First-principles data

| crystal | symmetry | system | method | volume [Å³ per atom] |
|---|---|---|---|---|
| InAuO | Cmme, #67 | -2% (100) biaxial strain | PBEsol | 19.5 |
| ordered Hf0.5Zr0.5SiO4 | C222, #21 | - | MACE-MPA-0 (machine-learned potential) | 11.6 |
| WMo2Si6 | C222, #21 | +1% (010) biaxial strain | PET-OMat-S (machine-learned potential) | 13.8 |
| SnSi2Ge3 | I-4m2, #119 | -3% (001) biaxial strain | PET-OMAD-S (machine-learned potential) | 22.7 |
| Mn2GaAl2Ge | P4mm, #99 | -0.8% (001) biaxial strain | PBE | 14.9 |
| In2SSe2 | P3m1, #156 | at 1.5 GPa | PBE+D3(BJ) | 23.6 |
| ordered InP0.5As0.5 | Cm, #8 | uniaxial [100] strain of -1% | PBE | 27.9 |
| ordered WS1.25Se0.75 | P3m1, #156 | -2% (0001) biaxial strain | PBE+D3(BJ) | 17.7 |